First-principles data

Calculations on ThCr2Si2-type GdIr2Si2(100) (4.0 Å slab) with DFT (PBEsol) (remark: not the ground state) yield a WF of 4.51 eV. Calculations on GeC(11-20) [P-6m2] (4.8 Å slab) with r2SCAN+D3(BJ) yield a WF of 4.77 eV.